Calculated properties

At the DFT (r2SCAN) level, a Ga atom (neighbours O at 1.81, 1.81 and 1.88 Å; nearest metal Zn at 2.54 Å; 3.49 Å from the defect) at an O vacancy holding one H (charge 0; as H on metal; the missing O was bonded to 1 In and 2 Zn; nearest metals Zn at 1.9 Å, In at 2.4 Å, Zn at 2.9 Å, Ga at 3.1 Å and Ga at 3.4 Å) in amorphous InGaZnO4 of low density (5.24 g/cm³) (remark: not checked against measurements; a learned potential made the glass; the structure isn't a minimum in HSE06; this method's Ga and In couplings were 30 to 70% too small in two measured radicals; the isotropic part lacks core polarization; this form is never the stable one in HSE06) shows an isotropic ⁶⁹Ga hyperfine coupling of 832 MHz, a principal ⁶⁹Ga hyperfine value (smallest in size) of 760 MHz, a principal ⁶⁹Ga hyperfine value (middle in size) of 764 MHz and a principal ⁶⁹Ga hyperfine value (largest in size) of 971 MHz. According to r2SCAN+rVV10, a loss peak (mostly the O-H stretch of hydrogen-bonded OH bonded to Si; the higher in wavenumber of 2 such) in the infrared difference spectrum (after less before, reacting groups only, field normal to the surface, 20 cm-1 line width) of the step O-H* + HfCl4 → O-HfCl3* + HCl on a-SiO2 surface at a coverage of 4.1 OH/nm² (simulation cell of 1.5 nm²) (remark: such values missed their lab check in r2SCAN+rVV10; one small patch, and a learned potential made the glass; the product may have lower forms) has a harmonic wavenumber of 3679 cm-1.